DFT results

With GGA-PBEsol, we obtain for CrCo4Ga3 in P4/mmm (remark: doubtful: the average over energy may be far from the value at the Fermi level itself, and can even change the other way) a spin polarization P close to the Fermi level of 44.08 %.
With r2SCAN+rVV10, we obtain for Cr incorporated on the Cu sublattice in beta-CuPd (1 out of 16) a spin polarization P close to the Fermi level of 13.90 %, a net spin magnetisation per cell of 3.049 μB and a largest local spin magnetic moment μ_spin of 3.088 μB.